Calculated properties

| Formula | System | Functional | Result |
|---|---|---|---|
| gas-phase abstraction MoH2Cp2 + H → MoHCp2 + H2 | - | ωB97X-D3(BJ) | R_Mo–H (reacting bond in reactant 1) 1.67 Å; MBO of the reacting Mo–H bond in reactant 1 0.84; Mo Hirshfeld charge (first reactant) 0.35 e |
| gas-phase reaction MoH2Cp2 + Si(OH)2(OSiH3)2 → MoH(OSi(OH)(OSiH3)2)Cp2 + H2 | second reactant: a molecular model of a geminal silanol; surface modeled: silica | ωB97X-D3(BJ) | R_Mo–H (reacting bond in reactant 1) 1.67 Å; MBO of the reacting Mo–H bond in reactant 1 0.84; Mo Hirshfeld charge (first reactant) 0.35 e; H–O interatomic distance for the bond undergoing reaction in the second reactant 0.96 Å; Mayer bond order (MBO) of the reactive H–O bond in the second reactant 0.93 |
| product complex of the gas-phase reaction MoH2Cp2 + Si(OSiH3)3 → MoHCp2 + SiH(OSiH3)3 | doublet; second reactant: a molecular model of an E′ centre, which is a threefold Si with an unpaired electron; surface modeled: silica | ωB97X-D3(BJ) | Mo-H internuclear distance for the bond broken in going from reactants to products 3.67 Å; Mayer bond order of the Mo–H bond broken in the reaction 0.00; distance between the Si and H atoms that become bonded in the reaction 1.47 Å; MBO(Si–H) for the bond formed during the reaction 0.98 |
| metathesis reaction MoBr4 + AlH3 → MoHBr3 + AlH2Br in the gas phase | - | ωB97X-D3(BJ) | new Mo–H bond length in the first product 1.65 Å; Mo–H Mayer bond order in the first product (new bond) 0.97; q_Hirshfeld(Mo) in product 1 0.47 e; Al–Br internuclear separation for the new bond in the second-listed product 2.25 Å; MBO(Al–Br) for the new bond in the second product 1.18; Hirshfeld partial charge q(Al) in the second product 0.49 e |
| gas-phase reaction MoH2Cp2 + Si(OH)(OSiH3)3 → MoHCp2(OH) + SiH(OSiH3)3 | second reactant: a molecular model of a lone silanol; surface modeled: silica | ωB97X-D3(BJ) | R_Mo–H (reacting bond in reactant 1) 1.67 Å; MBO of the reacting Mo–H bond in reactant 1 0.84; Mo Hirshfeld charge (first reactant) 0.35 e; Si–O interatomic distance for the bond undergoing reaction in the second reactant 1.63 Å; Mayer bond order (MBO) of the reactive Si–O bond in the second reactant 1.34; Hirshfeld charge of the reacting Si atom in the second reactant 0.61 e |
| gaseous MoHF4 | - | PBE0-D3(BJ) | d(Mo-H), centre to ligand 1.658 Å; shortest Mo-F bond length (center to ligand) 1.795 Å; longest Mo–F distance from central atom to ligand 1.870 Å; IAO atomic charge at the Mo centre 1.86 e; Bader partial charge on the Mo centre 2.59 e |
| metathesis reaction MoOCl3 + AlH(CH3)2 → MoH(O)Cl2 + Al(CH3)2Cl in the gas phase | - | ωB97X-D3(BJ) | new Mo–H bond length in the first product 1.66 Å; Mo–H Mayer bond order in the first product (new bond) 0.95; q_Hirshfeld(Mo) in product 1 0.72 e; Al–Cl internuclear separation for the new bond in the second-listed product 2.11 Å; MBO(Al–Cl) for the new bond in the second product 1.14; Hirshfeld partial charge q(Al) in the second product 0.58 e |